First-principles data

crystal; symmetry; system; functional; remark; result
EtCp adsorbed on Si-terminated IrSi(011) (axes b < a < c); -; -; rev-vdW-DF2; -; "nearest surface Si distance from adsorbate C 1.93 Å; nearest surface Ir distance from adsorbate C 2.24 Å; maximum C-C bond length within the adsorbate 1.54 Å"
Hf0.5Zr0.5O2:Ge (Pca2₁, Ge on 9.38% of cation sites); -; zero pressure, single Zr15Hf14Ge3O64 SQS realization, uniform (no nucleation or domain walls) switching via Pbcm with through-plane O displacement past the cations; r2SCAN meta-GGA; not checked against measurements; "barrier height for polarization switching 193.9 meV per formula unit; reaction energy of polarization switching, E_final − E_initial, without dopant rearrangement -1.4 meV per formula unit; spontaneous polarisation along c, taken as half the switched charge 84.6 μC cm⁻²"
La3Pt3Bi4; I-43d, cubic; relaxed using the r2SCAN functional; r²SCAN with spin–orbit coupling + Boltzmann transport with a constant mean free path; "not checked against measurements; without dispersion, so weakly bound layers or chains may lie too far apart"; "transverse orbital magnetoresistance ratio averaged over three axes for field times mean free path of 100 T nm 6.3 %; transverse orbital magnetoresistance ratio averaged over three axes for field times mean free path of 1000 T nm 110 %; orbital LMR at B × MFP = 100 T nm (mean of three axes) 3.4 %; orbital LMR at B × MFP = 1000 T nm (mean of three axes) 29 %"
wurtzite Al0.83Sc0.17N with In on 4.17% of the cation sites; -; stress-free, one quasi-random Al38Sc8In2N48 cell, single domain; r²SCAN+rVV10; not checked against measurements; "elastic stiffness C11 342 GPa; elastic stiffness C12 143 GPa; elastic stiffness C13 124 GPa; elastic stiffness C33 290 GPa; elastic stiffness C44 104 GPa"
amorphous TiO2 with 4.1 OH per 100 Å² of surface; -; reaction pyridine → C5H5N(H)* (in which the surface's O-H bond parts, with what it took from the surface in brackets), 1.46 nm² supercell, gas pressure 10 Pa; transition-state theory on HSE06-D3(BJ)//r²SCAN+rVV10; "r2SCAN+rVV10 missed its lab check on sticking probabilities; no saddle was found; one patch of a glass that a learned potential made"; log10 of the forward rate per site in s⁻¹ at 250 °C, ignoring the reverse reaction 4.4
gas-phase reaction e + CCl → C⁺ + Cl + 2e; -; -; ωB97M-V//ωB97X-D3(BJ); not checked against measurements; 0 K thermochemical threshold energy 15.49 eV
gaseous IrF2; -; -; PBE0-D3(BJ); -; "Ir-F internuclear separation (center-ligand) 1.836 Å; intrinsic atomic orbital (IAO) charge of the central Ir atom 1.03 e; net atomic charge of the central iridium atom by Bader partitioning 1.20 e"
reaction HCl* → Cl* + H* on Al/Ni-terminated NiAl(110) precovered with 8.5 O per nm²; -; surface cell area 0.94 nm²; optB88-vdW//rev-vdW-DF2; "the same calculation in rev-vdW-DF2 missed its lab check on clean surfaces' barriers; the barrier may be too high, as the path starts above the reactants' lowest state; the surface itself rearranges; the layer rearranges into a higher form than its reference, and a lower one may exist"; "reaction barrier measured from the adsorbed reactant 0.59 eV; apparent activation barrier, referenced to the gas-phase reactant 0.26 eV; transition-state energy relative to that on the clean surface, both referenced to the gas phase 0.34 eV"
Ru(CH3)* + O* → Ru(CH2)* + OH* step on the (0001) surface of Ru; -; -; r²SCAN+rVV10//rev-vdW-DF2; this method puts whole depositions too far uphill; ΔE_rxn (species adsorbed separately) 0.65 eV
clean (001) surface of C54-TiSi2; -; "reaction HfCl4 → HfCl3* + Cl* at a full inhibitor layer of trimethoxy(propyl)silane (bound by Si(nPr)(OMe)3 → SiC5H13O2* + CH3O*; 1.3 per nm²), 1.57 nm² supercell"; optB88-vdW//r²SCAN+rVV10; "not checked against measurements; the inhibitors move aside, over an unknown barrier; the slab has a lower form"; ΔE_r for forming the adsorbed products from the non-interacting reactants -2.93 eV
a-InGaZnO4 at a low density of 5.24 g/cm³; -; Zn atom (bonded to 4 O at 1.94 to 2.05 Å), quenched structure 3, no defects; LAK on r²SCAN geometries; "such values missed their lab check; a learned potential made the glass"; ⁶⁷Zn NMR quadrupolar coupling parameter C_Q 30.5 MHz
the aqueous cleavage of the Si-O bond of Si(OH)3-OSiH3 (a cluster model of SiO2) by OH⁻; -; no further explicit waters, etchant at 1 mol/L, associative path; DLPNO-CCSD(T)/CBS//B3LYP-D4 plus ωB97M-V/SMD solvation; "this method missed its lab check; with so few waters the separated reactants lie too high, so the etchant seems too reactive"; "Gibbs free energy of activation ΔG‡ at 25 °C for the greatest climb from the reactants or any previously reached minimum 56.8 kJ/mol; log10 of the per-bond transition state theory rate in s⁻¹ at 25 °C in 1 M etchant 2.8"
gaseous Ir(PF3)3⁻; -; singlet, anion of: tris(trifluorophosphine)iridium; ωB97X-D3(BJ); -; "distance between the central Ir atom and a coordinating P atom 2.146 Å; angle P-Ir-P 116 degrees"
substitutional copper on an ruthenium site in a-Ru50Ti50; -; arithmetic mean over sites; RPBE on r²SCAN geometries; "the same calculation in r2SCAN missed its lab check; a learned potential made the glass; sites were chosen for an easy hop of the host's atom"; activation energy of the vacancy hop relative to that of Ru itself (difference in barriers minus vacancy binding) -0.11 eV
gaseous ZnMe(OiPr)⁻; -; doublet, anion of: isopropoxo(methyl)zinc; ωB97X-D3(BJ); the ion is at best metastable; "Zn partial atomic charge (Hirshfeld) -0.02 e; total Hirshfeld charge of the methyl group -0.41 e; Hirshfeld charge of the isopropoxy group -0.57 e; Hirshfeld spin density on Zn 0.79; Hirshfeld spin population of the methyl group 0.15; spin population on the O-i-Pr fragment from Hirshfeld analysis 0.05"
gas-phase DEA reaction e⁻ + GeI → Ge⁻ + I; -; -; B2GP-PLYP-D3(BJ)//ωB97X-D3(BJ); not checked against measurements; 0 K thermochemical threshold energy 1.75 eV
CaAl2Ge2; P-3m1, trigonal; relaxed using the r2SCAN functional; LAK + Boltzmann transport with a constant relaxation time; "the same calculation in r2SCAN missed its lab check on Hall coefficients for a constant mean free path; its Fermi surface is small, so slight doping could change this greatly; the mean Hall coefficient's sign depends on the scattering that is assumed; so anisotropic that a polycrystal's value can lie far from the mean"; "weak-field ordinary Hall coefficient at 295 K with the magnetic field along the a axis 386 ×10⁻¹⁰ m³/C; ordinary weak-field Hall coefficient at 295 K with the field along the c axis (negative for electron-like carriers) 389 ×10⁻¹⁰ m³/C; orientationally averaged weak-field ordinary Hall coefficient at 295 K 387 ×10⁻¹⁰ m³/C"
gas-phase reaction NbMe5 + NH3 → NbMe4(NH2) + CH4; -; -; ωB97M(2)//PBE0-D3(BJ); not checked against measurements; reaction enthalpy at 298 K -106.5 kJ/mol
O3 adsorbed on hydroxylated β-Ga2O3(010), with 5.8 terminal OH and 5.8 bridging OH per nm²; -; coverage 0.73 per nm², intact; ωB97M-V//r²SCAN+rVV10; not checked against measurements; adsorbate binding energy E_b (more negative = stronger binding) -0.31 eV
a parallel bilayer of InSe with its upper layer shifted 5/12 of the cell's long diagonal from AbbA AbbA stacking; -; at -2% biaxial strain, sites lettered from the bottom, anions in capitals, AbbA BccB is at 1/3; r²SCAN+rVV10; not checked against measurements; "energy difference ΔE from the AbbA BccB stacking order 9.33 meV per unit cell; van der Waals gap (distance between facing atomic planes) 3.235 Å; potential step (top vacuum minus bottom vacuum) -3.5 mV"
homogeneous gas reaction WCl6 + SiCl3 → WCl5 + SiCl4 (abstraction route); -; -; ωB97X-D3(BJ); -; "length of the reacting W–Cl bond in the first reactant 2.27 Å; MBO of the reacting W–Cl bond in reactant 1 1.17; W partial charge in the first reactant (Hirshfeld scheme) 0.57 e"
HfSiO4; I41/amd; B on Si's site, charge +1, spin 1, about C2v symmetry, nucleus: O with 1 Si at 1.63 Å and 2 Hf at 2.07 to 2.39 Å, 2.82 Å from the atom with the most spin, mean of 2 alike; HSE06 hybrid DFT; "a lower, rearranged state exists; the sign means little, as η is near 1"; "¹⁷O quadrupole coupling constant 2.81 MHz; asymmetry of the EFG tensor 0.91"
amorphous HfO2 with 6.7 OH per nm²; -; "F atom (bonded to Cl; one of 2 alike) of intact adsorbed ClF3, coverage 0.84 per nm²"; r²SCAN on r²SCAN+rVV10 geometries; "one small patch, and a learned potential made the glass; at best metastable, as a reacted form is lower; less sure, as electrons probably drifted into a level that the hole pulls down"; "Bader charge of F with the core hole (hole charge included) 0.08 e; extra electrons in the adsorbate's Bader volumes with the core hole relative to the ground state (overestimate of charge transfer) 0.46"
bare TiN(100) slab; -; "reaction [C2H3O2]* + WF6 → F* + [C2H3O2]WF5* at a full inhibitor layer of acetic acid (bound by AcOH → C2H3O2* + ½ H2; 5.6 per nm²), 1.78 nm² supercell, gas pressure 10 Pa"; transition-state theory on rev-vdW-DF2//r²SCAN+rVV10; "not checked against measurements; an unconfirmed saddle; its electronic state is in doubt; the adsorbed precursor is ionized, so this holds only at about one per cell; the product can fall back, so it assumes a further step that takes 1 s; with estimated vibrations"; "log10(r_net / s⁻¹) per site at 250 °C, competing reactions neglected -10.3; log10(r_net / s⁻¹) per site at 400 °C, competing reactions neglected -10.9; log10(r_net / s⁻¹) per site at 550 °C, competing reactions neglected -11.3"
gas-phase dissociation TeMe(SH) → TeMe + SH; -; -; PBE0-D3(BJ)//ωB97X-D3(BJ); not checked against measurements; D_0 2.25 eV
the gas-phase dissociation Fe(C4H6)(CO)2 → Fe(C4H6)(CO) + CO; -; ligand: butadiene; ωB97M-V//ωB97X-D3(BJ); "not checked against measurements; a ground state's spin is unsure; spin-contaminated"; D_0 1.07 eV
gaseous Rh(CH3N(CH3)NH)(CO)2; -; -; ωB97X-D3(BJ); -; electric dipole magnitude 4.30 D
gas-phase dissociative ionization e⁻ + HfPh(OMe)3 → HfPh(OMe)2⁺ (rearranged) + OCH3 + 2 e⁻; -; -; B2GP-PLYP-D3(BJ)//ωB97X-D3(BJ); not checked against measurements; 0 K thermochemical threshold energy 11.01 eV
Cr3Si-type Mo3Si; -; -; r²SCAN with spin–orbit coupling; not checked against measurements; square of the Drude plasma energy, (ħω_p)² 33.6 eV²
SiHF* ⟶ SiF* + H* dissociation on the mixed Ru/Si-terminated (110) facet of RuSi (CsCl type); -; -; rev-vdW-DF2; not checked against measurements; ΔE_rxn (species adsorbed separately) 0.00 eV
cubic rocksalt (B1) GaN with lithium and zirconium substituting 2.08% and 4.17% of the cations, respectively; -; 0 GPa, Ga45Zr2LiN48 quasirandom supercell, single configuration; HSE06 on r²SCAN+rVV10 geometries; not checked against measurements; "VBO vs. wurtzite phase, anion-site alignment -0.21 eV; lowest unoccupied level relative to that of the wurtzite phase, aligned at the anions -1.19 eV"
gas-phase reaction MoI3 → MoI2 + I; -; -; CCSD(T)//PBE0-D3(BJ); not checked against measurements; reaction enthalpy at 298 K 252.3 kJ/mol